DFT results

With PBEsol, we obtain for AlGaSb2 (space group Cm, no. 8) a density of 4.882 g/cm³, a mean distance to the nearest neighbour of 2.652 Å, a lattice constant a of 14.26 Å, a lattice constant b of 8.657 Å, a lattice constant c of 10.35 Å and a β of the conventional cell of 133.5 °.

With HSE06, we obtain for HgZnSnS4 (space group I-4, no. 82) a calculated band gap of 2.34 eV.

With r²SCAN+D3(BJ)-ATM, we obtain for YLuCl6 (space group C2, no. 5) a volume of 29.6 Å³ per atom.

With PBEsol, we obtain for the (001) facet of Ni2Cu3 (space group Immm, no. 71) (6.3 Å thin film) (remark: doubtful) a spin polarisation near the Fermi level of -59.53 %.

Calculations on Cl incorporated on the O sublattice (ClO) (next to 1 Nb and 1 Ti) in Ba2TiNbO6 (space group P4/mmm, no. 123) (8.33% Cl substitution) with PBE yield a density of states within about 0.4 eV of the Fermi level of 0.282 states/eV per atom.

Calculations on Sn incorporated on the Al sublattice (SnAl) in Al4As3P (space group P-43m, no. 215) (1 out of 16) with r²SCANh (remark: doubtful) yield a net spin moment of the cell of 0.000 μB and a largest spin moment on one atom of 0.000 μB.

With rev-vdW-DF2, we obtain for PbSb2Te4 (space group R-3m) a volume of 33.2 Å³ per atom.

With HSE06@PBE, we obtain for the (11-20) facet of ZrSiC2 (space group P63mc, no. 186) (6.7 Å thin film) a calculated band gap of 1.64 eV.